First-principles data

MoRuSi (I4mm) | HISS | calculated band gap E_g: 0.0 eV
ordered Mo₀.₂₅W₀.₇₅C (Cm, no. 8) | optB86b-vdW | calculated band gap E_g: 0.0 eV
HfTiGe4 (Amm2), +2.4% biaxial strain in the (001) plane, other dimensions held | HISS+SOC | calculated band gap E_g: 0.0 eV
Pb3Ge4 (R-3m), on the lattice of Sn3Ge4 | r2SCAN meta-GGA | calculated band gap E_g: 0.0 eV
C₅Ti₂W₃ (Amm2, no. 38) | HSE06 hybrid DFT | calculated band gap E_g: 0.0 eV
ZrTiTe4 (P2/m), +2.4% biaxial strain in the (100) plane, other dimensions held | rVV10 | calculated band gap E_g: 0.0 eV
Cu₃Ge₂Rh₄ (P-3m1, no. 164) | HSE06 hybrid DFT | calculated band gap E_g: 0.0 eV
CaIn2PbBr6 (R3), -1.5% uniaxial strain along [0001] | GGA-PBEsol | calculated band gap E_g: 2.8 eV
IrAgCuGa (F-43m) | HSE06 hybrid DFT | calculated band gap E_g: 0.0 eV
NbS₃TeV (P3m1, no. 156) | HSE06+D3(BJ) | calculated band gap E_g: 0.0 eV
ScBr2I (Cmcm) | HSE06 hybrid DFT | calculated band gap E_g: 2.5 eV
MoNb₂Ti (F-43m, no. 216) | HSE06 hybrid DFT | calculated band gap E_g: 0.0 eV
L12 Fe₃Pt, +2.4% biaxial strain in the (110) plane | HSE06 hybrid DFT | calculated band gap E_g: 0.0 eV
As₂B₃Sb (I-4m2, no. 119), at 2.5 GPa | PBE0 | calculated band gap E_g: 2.2 eV
Bi₂O₆W (Aea2, no. 41), -0.75% uniaxial strain along [010] | DFT-LDA | calculated band gap E_g: 2.1 eV
CaO₄W (I4₁/a, no. 88) | HSE06 hybrid DFT | calculated band gap E_g: 5.7 eV